At the r2SCAN level, BaLaO (P4/nmm) (remark: the magnetic order is undecided) shows a net magnetic moment of 0.00 μB/atom.

At the r2SCAN+rVV10 level, the (10-1) surface of Fe2Nb5VSe20 (Pm) shows a surface energy of 0.20 J/m2.

According to r2SCAN+rVV10, Sb2TeI (R-3m) has a shear modulus of 13 GPa and a Young's modulus of 34 GPa.

According to r2SCAN+U, CrHfF6 (I4/mmm) has a volume of 17.3 Å³/atom.

According to r2SCAN, BaSrMgTeO6 (F-43m) has a density of 6.08 g/cm³, an energy above competing phases of 10 meV/atom and a cohesive energy of 5.01 eV/atom.

According to PBEsol, Y4AsTe3 (Cmmm) (compare: mixture) has a volume in PBEsol of 27.14 Å³ per atom and a formation energy in PBEsol of -1.479 eV per atom.

According to r2SCAN, the (100) surface of ScRh2Tl (Fm-3m) has a surface energy of 1.71 J/m2.

At the r2SCAN+rVV10 level, BaPb2As2 (R-3m) shows a density of 7.36 g/cm³, an energy above competing phases of -93 meV/atom, a cohesive energy of 3.61 eV/atom and a states at Fermi level of 0.00 per eV per atom.